Calculated properties

| formula | case | functional | remark | result |
|---|---|---|---|---|
| clean α-Al2O3(0001) surface | F atom (in F5Mo; bonded to Mo, and to Al of the surface; one of 3 alike) of the adsorbed product of the step MoF6 → MoF5* + F*, coverage = 0.73/nm2 | r²SCAN ΔSCF on r²SCAN+rVV10 geometries | not checked against measurements; the product may have lower forms; less sure, as electrons probably drifted into a level that the hole pulls down | core-level F 1s binding-energy shift (relative to F bonded to Mo in gaseous MoF6) -2.25 eV; final-state (screening) part of the F 1s shift (relative to F bonded to Mo in gaseous MoF6) -0.62 eV |
| OH-terminated amorphous HfO2 (6.7 OH nm⁻²) | F atom (bonded to C; one of 3 alike) of intact adsorbed CF3COOH, coverage = 0.84/nm2 | PBEsol ΔSCF on r²SCAN+rVV10 geometries | not checked against measurements; one small patch, and a learned potential made the glass; at best metastable, as a reacted form is lower; a bond of the surface opens | core-level F 1s binding-energy shift (relative to F bonded to C in gaseous CF3COOH) -2.03 eV |
| H–Si(100)(2×1) with one Si–H bond per dimer atom | F atom (in C5H6F3O2; bonded to C; one of 3 alike) of reacted trifluoroacetylacetone (enol) (turned into C5H6F3O2 (with H from the slab, on Si)), coverage = 0.85/nm2 | PBEsol ΔSCF on r²SCAN+rVV10 geometries | not checked against measurements; other products may be lower | core-level F 1s binding-energy shift (relative to F bonded to C in gaseous Htfac) -1.73 eV |
| Mo(110) with half a monolayer of O adsorbed at three-fold hollows in a (2×1) pattern | F atom (in F3S; bonded to S; F-S 1.55 Å; one of 2 alike) of reacted SF6 (split into F3S (on O) and 3 × F (on Mo)), coverage = 0.89/nm2 | RPBE ΔSCF on r²SCAN+rVV10 geometries | not checked against measurements; other products may be lower | core-level F 1s binding-energy shift (relative to F bonded to S in gaseous SF6, after adding the adsorbate-free surface's work function) -2.53 eV |